Q: What does DD-RSH-CAM give for the point defect H_i in ordered Ga0.5Al0.5Sb (P-4m2, no. 115) (ordered alloy) (remark: a lower state may be missing; this method missed its lab check)?
A: The highest thermodynamically stable charge state is 1 e and the lowest stable charge state is -1 e.

Q: What does r2SCAN+rVV10 with HSE06 band edges give for the point defect S_Sb in ordered AlSb0.5As0.5 (P-4m2, no. 115) (ordered alloy) (remark: this method missed its lab check)?
A: The highest thermodynamically stable charge state is 1 e and the lowest stable charge state is 0.00 e.

Task: estimate the r2SCAN with HSE06 band edges result for the point defect Pd_i in Aurivillius-phase Ta2Bi2SrO9 (Cmc21, no. 36) (remark: a further charge may be stable; a lower state may be missing).
Answer: highest thermodynamically stable charge state 4 e and lowest stable charge state 0.00 e

Q: What does r2SCAN with HSE06 band edges give for the point defect Ru_i in ordered In0.25Al0.75P (P-43m, no. 215) (ordered alloy) (remark: a lower state may be missing)?
A: The highest thermodynamically stable charge state is 2 e and the lowest stable charge state is -2 e.

Q: What does HSE06 give for the point defect C_Sb in BiSbTe3 (P2/m, no. 10) (ordered alloy) (remark: this method missed its lab check)?
A: The highest thermodynamically stable charge state is 1 e and the lowest stable charge state is -1 e.

Q: What does r2SCAN with HSE06 band edges give for the point defect Pb_Nb in zeta-Nb2O5 (remark: this method missed its lab check)?
A: The highest thermodynamically stable charge state is 1 e and the lowest stable charge state is -3 e.

Task: estimate the DD-RSH-CAM result for the point defect O_i in orthorhombic Sb2Se3 (remark: a lower state may be missing; this method missed its lab check).
Answer: highest thermodynamically stable charge state 2 e and lowest stable charge state -2 e

Q: What does r2SCAN with HSE06 band edges give for Br on the As site in ordered In0.25Al0.75As (P-43m) (an ordered alloy)?
A: The highest thermodynamically stable charge state is 2 e and the lowest stable charge state is 0.00 e.

Q: What does DD-RSH-CAM give for the point defect Au_Al in ordered Ga0.75Al0.25P (P-43m, no. 215) (ordered alloy)?
A: The highest thermodynamically stable charge state is 1 e and the lowest stable charge state is -2 e.

Q: What does DD-RSH-CAM give for the point defect K_Te in paratellurite (TeO2)?
A: The highest thermodynamically stable charge state is 1 e and the lowest stable charge state is -3 e.

Q: What does DD-RSH-CAM give for interstitial Pd in CaF2 (Fm-3m) (remark: a lower state may be missing; a further charge may be stable; the carriers may be the host's own; a charge may not be stable; this method missed its lab check)?
A: The highest thermodynamically stable charge state is 4 e.

Q: What does DD-RSH-CAM give for the point defect Pt_Al in ordered In0.75Al0.25As (P-43m, no. 215) (ordered alloy) (remark: a charge may not be stable)?
A: The highest thermodynamically stable charge state is 2 e.

Task: estimate the DD-RSH-CAM result for the point defect Au_Zn in ordered Mg0.5Zn0.5O (Pmc21, no. 26) (ordered alloy) (remark: a charge may not be stable; this method missed its lab check).
Answer: highest thermodynamically stable charge state 3 e

Task: estimate the r2SCAN+rVV10 with HSE06 band edges result for the point defect Cl_i in ordered GeSe0.25S0.75 (P-1, no. 2) (ordered alloy) (remark: a lower state may be missing; a charge may not be stable; a further charge may be stable).
Answer: highest thermodynamically stable charge state 1 e and lowest stable charge state -1 e

Task: estimate the DD-RSH-CAM result for the point defect Na_Al in ordered Ga0.125Al0.875N (Cm, no. 8) (chemically ordered alloy, 2a site, 4 N neighbors, mean bond length 1.90 Å) (remark: a further charge may be stable).
Answer: highest thermodynamically stable charge state 1 e

Task: estimate the HSE06 result for interstitial Si in rhombohedral Sb2Te3 (R-3m) (remark: a lower state may be missing; a further charge may be stable; a charge may not be stable; this method missed its lab check).
Answer: highest thermodynamically stable charge state 4 e

Task: estimate the dielectric-dependent range-separated hybrid r2SCAN result for Nb substituting for Te in free-standing monolayer 2H-MoTe2.
Answer: q_max (stable charge states) 1 e and most negative stable charge state -1 e

Q: What does HSE06 give for the point defect Cd_In in wurtzite InN (remark: a further charge may be stable; this method missed its lab check)?
A: The highest thermodynamically stable charge state is 0.00 e and the lowest stable charge state is -1 e.

Task: estimate the r2SCAN with HSE06 band edges result for the point defect Rh_Zn in ordered Mg0.125Zn0.875Se (F-43m, no. 216) (atomically ordered alloy, substitution at the 4b Wyckoff site, 4 neighbouring Se atoms, average site–Se distance 2.47 Å) (remark: a charge may not be stable).
Answer: highest thermodynamically stable charge state 2 e

Q: What does DD-RSH-CAM give for the point defect Ba_Bi in rhombohedral Bi2Se3 (R-3m, no. 166) (remark: this method missed its lab check)?
A: The highest thermodynamically stable charge state is 0.00 e and the lowest stable charge state is -1 e.

Q: What does HSE06 give for Pb on Hf's site in monoclinic HfO2 (P21/c) (remark: a further charge may be stable)?
A: The highest thermodynamically stable charge state is 0.00 e and the lowest stable charge state is -2 e.

Q: What does r2SCAN+rVV10 with HSE06 band edges give for the point defect N_i in rocksalt PbS (remark: a lower state may be missing; a further charge may be stable; this method missed its lab check)?
A: The highest thermodynamically stable charge state is 0.00 e and the lowest stable charge state is -1 e.

Q: What does HSE06 give for the point defect Ta_i in ordered In0.5Al0.5P (P-4m2, no. 115) (remark: a lower state may be missing; a charge may not be stable; a further charge may be stable; this method missed its lab check)?
A: The highest thermodynamically stable charge state is 4 e and the lowest stable charge state is -1 e.

Q: What does r2SCAN+rVV10 with HSE06 band edges give for the point defect Bi_Pb in clausthalite (PbSe) (remark: a further charge may be stable; this method missed its lab check)?
A: The highest thermodynamically stable charge state is 1 e and the lowest stable charge state is 0.00 e.

Task: estimate the HSE06 result for the point defect Cu_i in ordered AlSb0.75As0.25 (P-43m, no. 215) (ordered alloy) (remark: a lower state may be missing; this method missed its lab check).
Answer: highest thermodynamically stable charge state 1 e and lowest stable charge state 0.00 e

Task: estimate the HSE06 result for the point defect Bi_Se in monoclinic As2Se3 (P21/c, no. 14) (4e site, 2-fold As coordination, ⟨d⟩ = 2.45 Å) (remark: a charge may not be stable; a further charge may be stable; not checked against measurements).
Answer: highest thermodynamically stable charge state 3 e

Q: What does HSE06 give for Ni on Y's site in rhombohedral YOF (R-3m) (remark: a further charge may be stable; the carriers may be the host's own; a charge may not be stable; this method missed its lab check)?
A: The highest thermodynamically stable charge state is 3 e.

Task: estimate the HSE06 result for the point defect K_Ge in zincblende Ge0.5Si0.5 (remark: a charge may not be stable; a further charge may be stable).
Answer: highest thermodynamically stable charge state 1 e

Q: What does r2SCAN with HSE06 band edges give for Mo on Si's site in Si2CN4 (Aea2)?
A: The highest thermodynamically stable charge state is 2 e.

Q: What does r2SCAN with HSE06 band edges give for the point defect P_O in alpha-quartz GeO2 (remark: this method missed its lab check)?
A: The highest thermodynamically stable charge state is 7 e.

Task: estimate the HSE06 result for the point defect Ag_i in ordered Hf0.5Zr0.5O2 (P21, no. 4) (ordered alloy) (remark: a further charge may be stable; a lower state may be missing; the carriers may be the host's own; this method missed its lab check).
Answer: highest thermodynamically stable charge state 3 e

Q: What does r2SCAN with HSE06 band edges give for the point defect Gd_Zn in zincblende ZnSe (F-43m, no. 216) (remark: this method missed its lab check)?
A: The highest thermodynamically stable charge state is 1 e and the lowest stable charge state is 0.00 e.